crystal; case; method; remark; log10 of the uptake rate on Mo(110) over that on Si3N4 (150 °C); log10 of the uptake rate on Mo(110) over that on Si3N4 (250 °C); log10 of the uptake rate on Mo(110) over that on Si3N4 (350 °C)
bare Mo(110) versus amorphous Si3N4 with 4.3 NH2 and 4.3 NH per nm²; "initial uptake of bis(ethylbenzene)molybdenum after the inhibitor ethanol (100 Pa; a full layer wherever it stays), precursor at 10 Pa"; transition-state theory on optB88-vdW//r²SCAN+rVV10 (no better than guessing on published processes); "r2SCAN+rVV10 missed its lab check on sticking probabilities; first steps on ideal surfaces, not a film's selectivity; one patch of a glass that a learned potential made; the slab has a lower form; this approach missed its lab check on selectivity; uptake on Mo(110) is rough; uptake on Si3N4 is rough"; 3.0; 2.6; 2.3